Simulation summary

When Pd2AgS4 (space group No. 10) is calculated with DFT (r2SCAN), the ΔE_f is -0.28 eV atom⁻¹.